Computed values

MgZn2Ge3 in Cmmm, No. 65 by HSE06 → energy of formation 0.2 eV per atom
AgAsSe in Pnma, No. 62 by r²SCAN → energy of formation -0.1 eV per atom
FeMn2CoAl2 in I4/mmm by BLYP (remark: doubtful: it includes the strain energy of another functional's geometry) → energy of formation -0.2 eV per atom
Ba2SrCu6Al3 in C2/m by r²SCAN+D3(BJ)-ATM → energy of formation -0.2 eV per atom
Co2PdAl3 in P4/mmm, No. 123 by r²SCAN+rVV10 (remark: doubtful: it includes the strain energy of another functional's geometry) → energy of formation -0.6 eV per atom
LiSbS2 in Pnma by r²SCAN+D3(BJ) → energy of formation -0.9 eV per atom
HgZn3SeTe3 in R3m, No. 160 by r²SCAN → energy of formation -0.5 eV per atom
NaNbSe3 in R-3, No. 148 by SOGGA11 → energy of formation -0.8 eV per atom